Pt(cyclo[C(CH2)CHCHCHCH]) adsorbed on Si-terminated PtSi(011) (axes b < a < c) | rev-vdW-DF2 | net Bader charge on the adsorbate: -1.54 e | work function change on adsorption (one adsorbate per 1.58 nm²): -0.61 eV | highest harmonic wavenumber of the adsorbate: 3133 cm-1
elementary step Al(CH3CH(CH2)CH3)3F* → Al(CH3CH(CH2)CH3)3* + F* over the Al–Ir-terminated (110) surface of IrAl | harmonic transition-state theory on rev-vdW-DF2 (remark: this method missed its lab check on barriers; a bond is so stretched that an adsorbate may be little more than its pieces; the barrier may be far too high, as the path may not begin at the reactant's lowest pose) | log10 of the forward rate constant in s⁻¹ (200 °C): 1.5 | log10 of the forward rate constant in s⁻¹ (300 °C): 3.4 | log10 of the forward rate constant in s⁻¹ (400 °C): 4.8
bare Al(111), C atom (bonded to 2 O and C, and to Al of the surface) of intact adsorbed acetic acid, coverage 0.91 per nm² | r2SCAN ΔSCF on r2SCAN+rVV10 geometries (remark: its lab check passed, but had no case like this) | core-level C 1s binding energy (from the Fermi level, calibrated to one measured line): 286.53 eV
tetragonal WSi2 (tungsten disilicide) (I4/mmm, No. 139), isolated 2.27 nm thick (110) slab, 10-monolayer film, J ∥ [1-10], 300 K | PBEsol on rescaled r2SCAN geometries (remark: not checked against measurements) | ballistic conductance per width: 10.1 G₀/nm | ballistic conductance per cross-sectional area: 0.345 ×10¹⁵ S/m² | ratio to the bulk's ballistic conductance per area: 2.51 | ratio to the bulk's conductivity (at the same constant relaxation time): 1.40
zirconium tin carbide MAX phase, r2SCAN-optimized geometry | r2SCAN + SOC | ballistic conductance per area (across the (0001) plane): 0.327 ×10¹⁵ S/m² | ballistic conductance per area (across the (10-10) plane): 0.549 ×10¹⁵ S/m² | ballistic conductance per area (across the (11-20) plane): 0.553 ×10¹⁵ S/m² | ballistic conductance per area (across the (10-11) plane): 0.548 ×10¹⁵ S/m²
the (30-34) twin boundary in WC-type TaN | r2SCAN (remark: not checked against measurements; a lower structure may exist) | work of separation to the crystal's plain, relaxed faces: 4.26 J/m²
hcp Ti(0001) / C54 TiSi2(001) junction, stack given bottom-up, 19 surface cells matched to 7, strains of up to 0.9%, close-packed rows twisted 11° from one crystal to the next, shortest axis a, longest axis c | r2SCAN (remark: an idealized interface) | interlayer spacing (between the lower Ti and the upper TiSi2): 2.19 Å | shortest Ti-Si distance (between the lower Ti and the upper TiSi2): 2.56 Å | shortest Ti-Ti distance (between the lower Ti and the upper TiSi2): 2.73 Å
free-standing (0001) film of 10 cation layers cut from layered hexagonal (P63/mmc) GaN, clean slab, indexed to a 3.3 × 3.3 × 4.7 Å bulk cell | one-shot HSE06 on r2SCAN+rVV10 orbitals and geometries (remark: this method missed its lab check; the k-mesh can miss a band edge) | ionisation energy (from the bulk band edge, mean of both faces): 5.47 eV
TiO2 in its rutile form, (100) film strained 50% of the way to the lattice of IrO2, space group Pnn2 | DD-PBE0 on r2SCAN+rVV10 geometries (remark: not checked against measurements; functionals give different space groups) | theoretical band gap: 3.1 eV
4H-silicon carbide, As(Si)–V(C), 4H polytype, charge 0, spin 1/2, on the hexagonal site of Si and the quasi-cubic site of C, about Cs symmetry, nucleus: Si with 4 C at 1.88 to 1.90 Å, 3.06 Å from the atom with the most spin, mean of 2 alike | HSE06 | net spin on the atom (in its Voronoi cell): 0.018 electrons | net s spin on the atom (in its PAW sphere): 0.003 electrons | net p spin on the atom (in its PAW sphere): 0.007 electrons | net d spin on the atom (in its PAW sphere): 0.002 electrons
first intermediate in the aqueous oxidation of the Si-Ge bond of Si(GeH3)2(OH)-GeH3 (a cluster model of SiGe) by H2O2, 3 further explicit waters, etchant at 1 mol/L, multistep oxidation; at this point: adduct | B3LYP-D4/C-PCM | Si-Ge distance (bond to the leaving group): 2.418 Å
amorphous InGaZnO4, O atom (bonded to 2 In and 1 Zn; to 2 In and 2 Zn without the defect; 2.75 Å from the defect) at an O vacancy holding one H (charge +1; as H on metal; the missing O was bonded to 1 In, 1 Ga and 2 Zn; nearest metals Ga at 1.9 Å, Zn at 2.3 Å, Zn at 2.4 Å, In at 2.5 Å and Zn at 3.2 Å) | LAK on r2SCAN geometries (remark: such values missed their lab check; a learned potential made the glass) | quadrupole coupling C_Q of ¹⁷O: 4.57 MHz